compound, symmetry, method, result
GaSn, "Pm-3m, #221", r2SCAN, density of states at the Fermi energy including spin-orbit interaction 0.49 per eV per atom
ZrWAl, Imma, r2SCAN, 4d-projected electron count per Zr site in the occupied bands 3.0; normalized first moment of the occupied Zr 4d projected density of states about EF -1.75 eV; 5d-projected electron count per W site in the occupied bands 5.1; normalized first moment of the occupied W 5d projected density of states about EF -2.18 eV; 3p-projected electron count per Al site in the occupied bands 2.4; normalized first moment of the occupied Al 3p projected density of states about EF -3.07 eV
Sn3Sb8, "R-3m, #166", r2SCAN+rVV10, ratio of absorption cross-section to particle volume for a small sphere suspended in water at wavelengths of 400 to 700 nm 5.9 μm²/μm³; ratio of absorption cross-section to particle volume for a small sphere suspended in water at wavelengths of 700 to 1350 nm 1.4 μm²/μm³
CaCoSi3, "I4mm, #107", r2SCAN, Fermi-level density of states 0.39 per eV per atom
Fe2CuAl2, "R-3m, #166", r2SCAN, average QTAIM atomic volume of Fe 14.9 Å³; average QTAIM atomic volume of Cu 16.5 Å³; average QTAIM atomic volume of Al 8.2 Å³
ZrPt2, I4/mmm, r2SCAN, "plasma frequency ωp 4.37 eV; rms Fermi velocity ⟨v_F²⟩^(1/2) 5.13 ×10⁵ m/s; ρλ 14.9 ×10⁻¹⁶ Ω m²; ωp,min 3.95 eV; largest principal plasma frequency 4.56 eV; ρλ along the most favorable axis 14.3 ×10⁻¹⁶ Ω m²"
Zr2V3Ir, P63/mmc, r2SCAN, dNN(V–V) 2.54 Å; shortest V–Ir bond length 2.62 Å; shortest Zr–V bond length 3.01 Å
Ga13Al3, "P1, #1", r2SCAN, "plasma frequency ωp 7.78 eV; rms Fermi velocity ⟨v_F²⟩^(1/2) 10.9 ×10⁵ m/s; ρλ 9.51 ×10⁻¹⁶ Ω m²; ωp,min 7.45 eV; largest principal plasma frequency 8.16 eV; ρλ along the most favorable axis 8.90 ×10⁻¹⁶ Ω m²"
Mg2OSe, "Pmmn, #59", r2SCAN, n-type DOS effective mass 0.27 m_0; electron effective density of states (Nc) at 300 K 3.4e+18 cm^-3; energy offset of the second conduction band from the first 0.06 eV; hole effective mass 0.65 m_0; valence-band density-of-states effective mass 2.7 m_0; hole effective density of states (Nv) at 300 K 1.1e+20 cm^-3
YSc2S3, "Immm, #71", r2SCAN, visible light transmittance of a 10 nm film 76 %; spectral extent of optical hyperbolicity 0.00 eV; average imaginary part of the interband relative permittivity (800–2500 nm) 5.6
Pb2V2O7, P21/c, r2SCAN + SOC, SOC-induced valence-band spin splitting 0.00 meV; valence-band spin-splitting coefficient α 0.00 eV Å; conduction-band spin splitting 0.00 meV; conduction-band spin-splitting coefficient α 0.00 eV Å
K2Zn3RhF12, "C2/m, #12", r2SCAN, Bader partial charge averaged over K sites 0.93 e; Bader partial charge averaged over Zn sites 1.54 e; Bader partial charge averaged over Rh sites 1.99 e; Bader partial charge averaged over F sites -0.71 e